Calculated properties

| Compound | Space group | System | Method | Result |
|---|---|---|---|---|
| Au3NbTe2Se2 | Cmm2 | - | r²SCAN+rVV10 | bulk modulus B0 36 GPa |
| Ca5 Zn2 | C2/c | - | r2SCAN meta-GGA | elastic constant C11 35.2 GPa; elastic constant C12 17.1 GPa; elastic constant C13 19.5 GPa; elastic constant C22 35.1 GPa; elastic constant C23 21.2 GPa; elastic constant C33 34.0 GPa |
| Rb1 S2 Sb1 | P1̄ | - | r²SCAN+rVV10 shifted to the HSE06 gap | long-wavelength index of refraction 2.40; electronic dielectric constant 5.75; 589 nm refractive index 2.61; zero-frequency electronic birefringence Δn(0) 0.422; refractive-index anisotropy at 589 nm 0.596; optical absorption edge at 1 μm⁻¹ (direct transitions only) 2.78 eV |
| Ga1 Rh4 Sc2 Sn1 | R3̄m | - | r2SCAN meta-GGA | ρλ along the worst axis 13.6 ×10⁻¹⁶ Ω m²; current spin polarisation P 22 % |
| Al4 Cr2 O9 | P3̄c1 | - | r²SCAN+U | first-neighbor distance r(Al–O) 1.86 angstrom; first-neighbor distance r(Cr–O) 1.96 angstrom |
| KEu(SeO4)2 | P-1 | - | r2SCAN meta-GGA | onset of opposite-spin states below the top of the valence band 0.09 eV; opposite-spin conduction band edge above the CBM 3.90 eV |
| As8 Au1 Ni3 | R3̄ | - | r2SCAN meta-GGA | density of electronic states at εF 0.29 per eV per atom |
| Co1 Mo1 W1 | Fddd | - | r2SCAN meta-GGA | nearest-neighbour Co–Co distance 2.40 angstrom; first-neighbor distance r(W–Co) 2.50 angstrom; first-neighbor distance r(Mo–Co) 2.53 angstrom |
| N8 Ti7 W1 | Fm3̄m | - | HSE06 hybrid DFT | bandgap calculated with spin–orbit coupling (SOC) 0.00 eV |
| Fe2 Ga3 Mn4 | P3̄m1 | - | r2SCAN meta-GGA | plasma energy 5.33 eV; Fermi-surface rms average of vF 5.02 ×10⁵ m/s; product of resistivity and mean free path 11.1 ×10⁻¹⁶ Ω m²; ħω_p,min 4.75 eV; highest plasma frequency ωp in any direction 5.59 eV; product of bulk resistivity and mean free path (ρ0λ) along the optimal axis 9.74 ×10⁻¹⁶ Ω m² |
| MgAg2In | P4/mmm | - | r2SCAN meta-GGA | λ_dip (reflectance) 720 nm; reflectance at the dip 70 % |
| BaFe(CO3)2 | P-1 | - | r²SCAN+U | CBM effective mass 18.00 m_0 |
| Ga2 O5 Ti1 | C2/c | - | r²SCAN shifted to the HSE06 gap | refractive index at 589 nm at 16° to the c axis 2.10; index of refraction at 589 nm along a principal axis tilted 37° from a 2.18; n (E ∥ b, λ = 589 nm) 2.23 |
| Cl6 Cs5 In1 | C2/m | - | HSE06 hybrid DFT | calculated minimum direct band gap 4.89 eV; bandgap calculated with spin–orbit coupling (SOC) 4.83 eV |
| Hf3TiSb2As2 | P3m1 | 121Sb Mössbauer spectrum | r2SCAN meta-GGA | ⟨δ⟩ relative to InSb 1.57 mm/s |
| Ba3GaO | Pnma | - | r²SCAN+rVV10 | magnitude of CQ(O) 0.189 MHz; highest zero-field quadrupole resonance frequency of the O nuclei 0.054 MHz |